Computed values

Formula  Space group  System  Theory  Remark  Result
1T-NbTe2  -  -  a learned potential, on slabs that it relaxed and DFT didn't  -  area-weighted surface energy of the Wulff shape (MLIP-relaxed slabs, no DFT relaxation) 0.38 J m⁻²; surface area share of the dominant form in the equilibrium morphology (slabs relaxed by ML potential, not DFT) 49 %; flatness of the Wulff construction from slabs optimized with a machine-learned interatomic potential and not with DFT 2.47; elongation of the equilibrium crystal shape from slabs relaxed with a machine-learned potential rather than DFT 1; sphericity of the equilibrium crystal shape from slabs relaxed with a machine-learning potential rather than DFT 0.79
RbBa2TaNb2O10  Cmcm  -  r2SCAN  -  formation enthalpy -3.02 eV/atom
Tl2BaO2  R-3m  -  rev-vdW-DF2  -  formation enthalpy -1.51 eV/atom
NaNdS2  R-3m  -  r²SCAN+rVV10  -  incompressibility 47 GPa
TiRuO4  Cmmm  neutral V_{O} defect  r2SCAN  -  total magnetic moment change ΔM upon vacancy formation 0.01 μ_B
CsIn3Br6(102) surface  Pnnm  -  r²SCAN+rVV10  perhaps lowered by a distortion  E_surf 0.23 J m⁻²
InS  P63/mmc  -  r²SCAN+rVV10  -  total magnetic moment per atom 0.00 Bohr magnetons per atom
La2Zr3N6  C2/m  -  r2SCAN  -  average surface energy γ_avg of the Wulff particle 0.90 J m⁻²; area fraction of the dominant facet family in the Wulff shape 54 %; ECS flatness 1.04; elongation of the crystal's equilibrium form 1.02; sphericity of the equilibrium crystal shape 0.86; energy of formation of a 5 nm nanocrystal -1.562 eV/atom
LuHf2TiRu2Ir2  R-3m  -  r2SCAN  -  theoretical VBM–CBM gap 0.00 eV
Ra2CeRuO6(111) surface  Fm-3m  on: anion  r2SCAN  -  adsorption energy of atomic hydrogen on a surface anion -1.36 eV
Bi3Mn2SbSeS7  Cm  -  r²SCAN+rVV10  -  formation enthalpy -0.61 eV/atom
Sr3Cd2As2Se2  R-3m  -  r²SCAN+rVV10  -  total magnetic moment per atom 0.00 Bohr magnetons per atom